Simulation summary

When ordered Ba₁.₅Sr₁.₅Ge₂ [Amm2] is calculated with r2SCAN meta-GGA, the avg. Bader vol. (Ba) is 31.9 Å^3, the avg. Bader vol. (Sr) is 26.9 Å^3 and the avg. Bader vol. (Ge) is 41.2 Å^3.
We ran r2SCAN meta-GGA on Zn3(PO4)2·4H2O [P-1] and found that its avg. Bader vol. (Zn) is 9.8 Å^3, its avg. Bader vol. (H) is 1.7 Å^3, its avg. Bader vol. (P) is 2.8 Å^3 and its avg. Bader vol. (O) is 15.1 Å^3.
When SnY₃N [Cmcm] is calculated with r2SCAN meta-GGA, the avg. Bader vol. (Y) is 18.4 Å^3, the avg. Bader vol. (Sn) is 41.3 Å^3 and the avg. Bader vol. (N) is 16.9 Å^3.
When La2NiSn2 [C2/m] is calculated with r2SCAN meta-GGA, the avg. Bader vol. (La) is 25.0 Å^3, the avg. Bader vol. (Ni) is 20.9 Å^3 and the avg. Bader vol. (Sn) is 33.4 Å^3.
We ran r2SCAN+U+rVV10 on Mn₂NiTl₂O₆ [R3̄] and found that its avg. Bader vol. (Tl) is 30.3 Å^3, its avg. Bader vol. (Ni) is 8.0 Å^3, its avg. Bader vol. (Mn) is 6.7 Å^3 and its avg. Bader vol. (O) is 12.8 Å^3.
We ran r2SCAN+rVV10 on C16H13NO3 [P21] and found that its avg. Bader vol. (C) is 9.7 Å^3, its avg. Bader vol. (H) is 5.8 Å^3, its avg. Bader vol. (O) is 16.8 Å^3 and its avg. Bader vol. (N) is 13.3 Å^3.
When Al₁₁RuSr [C2/m] is calculated with r2SCAN meta-GGA, the avg. Bader vol. (Sr) is 17.8 Å^3, the avg. Bader vol. (Ru) is 34.3 Å^3 and the avg. Bader vol. (Al) is 15.6 Å^3.
We ran r2SCAN meta-GGA on In₈CoSc₂ [P4/mmm] and found that its avg. Bader vol. (Sc) is 13.1 Å^3, its avg. Bader vol. (Co) is 15.4 Å^3 and its avg. Bader vol. (In) is 24.4 Å^3.
When Bi₂Ba₅ [C2/c] is calculated with r2SCAN+rVV10, the avg. Bader vol. (Ba) is 44.1 Å^3 and the avg. Bader vol. (Bi) is 61.0 Å^3.
We ran r2SCAN meta-GGA on RuCo₂Cr [P4/mmm] and found that its avg. Bader vol. (Cr) is 10.0 Å^3, its avg. Bader vol. (Co) is 11.6 Å^3 and its avg. Bader vol. (Ru) is 15.8 Å^3.
When Pt₃Ni₃Cr₂ [Pmmm] is calculated with r2SCAN meta-GGA, the avg. Bader vol. (Cr) is 9.6 Å^3, the avg. Bader vol. (Ni) is 11.1 Å^3 and the avg. Bader vol. (Pt) is 17.3 Å^3.
We ran r2SCAN+rVV10 on C₁₂H₈N₆O₂S₂ [P1̄] and found that its avg. Bader vol. (C) is 9.3 Å^3, its avg. Bader vol. (H) is 5.4 Å^3, its avg. Bader vol. (O) is 15.3 Å^3, its avg. Bader vol. (N) is 14.2 Å^3 and its avg. Bader vol. (S) is 19.4 Å^3.